{"compound": "Pd4PtAu3", "space_group": "I4/mmm, tetragonal", "method": "r²SCAN", "Pd atomic magnetic moment μ(Pd) [μB]": 0.20, "Pt atomic magnetic moment μ(Pt) [μB]": 0.36}
{"compound": "CrRuO4", "space_group": "I41md, tetragonal", "method": "r2SCAN+U", "Cr atomic magnetic moment μ(Cr) [μB]": 2.22, "Ru atomic magnetic moment μ(Ru) [μB]": -1.36}
{"compound": "EuZrSi3O9", "space_group": "P-6c2, hexagonal", "method": "r²SCAN", "Eu atomic magnetic moment μ(Eu) [μB]": 6.82}
{"compound": "C22H22CoN8O6S2", "space_group": "P-1, triclinic", "method": "r2SCAN+rVV10", "Co atomic magnetic moment μ(Co) [μB]": 2.59}
{"compound": "Cs3RbPu2Br9", "space_group": "C2/m", "method": "r2SCAN+U", "Pu atomic magnetic moment μ(Pu) [μB]": 5.16}
{"compound": "PbEuI4", "space_group": "P2/m, monoclinic", "method": "r2SCAN+rVV10", "Eu atomic magnetic moment μ(Eu) [μB]": 6.93}
{"compound": "CsCoAsCl6", "space_group": "C2, monoclinic", "method": "r2SCAN+U+rVV10", "Co atomic magnetic moment μ(Co) [μB]": 2.68}
{"compound": "Na3MnPu2Se6", "space_group": "C2/m, monoclinic", "method": "r2SCAN+rVV10", "Mn atomic magnetic moment μ(Mn) [μB]": 4.43, "Pu atomic magnetic moment μ(Pu) [μB]": 4.56}